[N12] Ga2 Mg1 N4 Si1 (I-42m), (100) face, 6.8 Å film (remark: doubtful: it includes the strain energy of another functional's geometry): surface energy = 3.3 J/m²
[PBEsol] Co1 Si4 (I4/mmm): density of states within about 0.4 eV of the Fermi level = 0.276 states/eV per atom
[r²SCAN+SOC] Sc2 Te3 (R-3), (11-20) face, 14.1 Å film (remark: doubtful: it includes the strain energy of another functional's geometry): surface energy = 0.6 J/m²
[BEEF-vdW] F6 Sn1 Zn1 (R-3), (10-10) face, 6.0 Å film (remark: doubtful: it includes the strain energy of another functional's geometry): surface energy = 0.6 J/m²